Calculations on B_Si–Oᵢ in diamond cubic Si (charge -1, C1 but nearly Cs symmetry, local vibrational mode: the 2nd highest of 5) with PBEsol at r²SCAN's lattice yield a harmonic mode frequency ω (64-site supercell, Brillouin zone sampled at one point) of 671 cm⁻¹.
With r²SCAN+rVV10, we obtain for the band of the antisymmetric C-H stretch of CH3 bonded to Si (24 modes per cell) on α-cristobalite SiO₂(101) with OSi(CH3)3 and OH surface densities of 2.4 and 2.4 nm⁻², respectively (1.6 nm² supercell) (remark: such values missed their lab check in r2SCAN+rVV10; one of several forms of this termination) a harmonic band position averaged over modes with intensities as weights of 3103 cm⁻¹, a band position with Morse anharmonic correction of 2976 cm⁻¹ and a harmonic frequency ω of the deuterated analog (D for H) of 2294 cm⁻¹.
With rev-vdW-DF2, we obtain for the band of the torsion of OH bonded to Hf (mixed with the motion of the slab's own bonds; one mode per cell) at the reacting site before the step O-H* + MoO2Cl2 → O-MoO2Cl* + HCl on OH-covered monoclinic HfO₂(1̄11) (2.3 terminal OH nm⁻², 2.3 bridging OH nm⁻²) (1.3 nm² supercell) (remark: such values missed their lab check in r2SCAN+rVV10; less sure, as it couples to atoms that were held) a harmonic frequency of 544 cm⁻¹.
Calculations on the band of the rock of NH2 bonded to Si (3 modes per cell) at the reacting site after the step N-H* + Hf(MeCp)2Me(OMe) → N-Hf(MeCp)2(OMe)* + CH4 on (0001) face of beta-Si₃N₄ carrying 6.0 NH₂ sites and 6.0 NH sites per nm² (1.5 nm² supercell) with PBEsol (remark: such values missed their lab check in r2SCAN+rVV10; the product may have lower forms) yield a harmonic band position averaged over modes with intensities as weights of 874 cm⁻¹.
Calculations on Ge_Al–Hᵢ in α-Al₂O₃ [R3̄c] (charge 0, C3 symmetry, local vibrational mode: the 2nd highest of 2, a bend or wag of H across its bond to Ge, 2-fold degenerate) with r²SCAN yield a harmonic vibrational frequency of 1266 cm⁻¹ and an ω_harm (defect H → D) of 938 cm⁻¹.
With rev-vdW-DF2, we obtain for the band of the skeletal bend at N bonded to two C and Hf (mixed with the skeletal bend at Hf bonded to Ge and three N; the 2nd highest in wavenumber of 3 such; one mode per cell) at the reacting site after the step Ge-H* + Hf(NEtMe)4 → Ge-Hf(NEtMe)3* + HNEtMe on H-terminated Ge(100)-(2×1) (one H per dimer atom) (1.3 nm² supercell) (remark: the product may have lower forms) a harmonic frequency of 415 cm⁻¹.
Calculations on the band of the antisymmetric Si-C stretch of CH3 bonded to Si (mixed with the rock of CH3 bonded to Si; 2 modes per cell) at the reacting site after the step Si-H* + SiMe3(NMe2) → Si-SiMe3* + HNMe2 on 4H-SiC(0001), with one H on each top Si atom (1.0 nm² cell) with r²SCAN+rVV10 (remark: the product may have lower forms) yield a harmonic band position averaged over modes with intensities as weights of 681 cm⁻¹.
Calculations on gaseous Ir(OH) (name: hydroxoiridium) with ωB97X-D3(BJ) yield a harmonic wave number ν̃ of vibration 1 of 3 in order of increasing energy of 690 cm⁻¹, a harmonic wave number ν̃ of vibration 2 of 3 in order of increasing energy of 956 cm⁻¹ and a harmonic wave number ν̃ of vibration 3 of 3 in order of increasing energy of 3795 cm⁻¹.
With HSE06 at r²SCAN's lattice, we obtain for v_O–Hᵢ in ordered Hf₀.₅Zr₀.₅O₂ [Pc] (polar orthorhombic phase, Hf and Zr in alternate (001) planes, charge +1, at a 3-fold site of O, C1 symmetry, local vibrational mode: the 3rd highest of 3) (remark: the H fills the vacancy; the structure may be metastable in r2SCAN; may lie within the host's longitudinal optical band) a harmonic vibrational frequency of 802 cm⁻¹.
With PBEsol, we obtain for the band of the O-H stretch of hydrogen-bonded OH bonded to two Sn (6 modes per cell) on hydroxylated rutile SnO2(110), with 4.7 terminal OH and 4.7 bridging OH per nm² (1.3 nm² supercell) (remark: such values missed their lab check in r2SCAN+rVV10) a harmonic band position averaged over modes with intensities as weights of 2478 cm⁻¹.
With PBEsol at r²SCAN's lattice, we obtain for Sc on Ga's site next to interstitial H in wurtzite GaN [P63mc] (charge +1, Cs symmetry, local vibrational mode: the 2nd highest of 5, a bend or wag of H across its bond to N) a harmonic vibrational frequency of 969 cm⁻¹.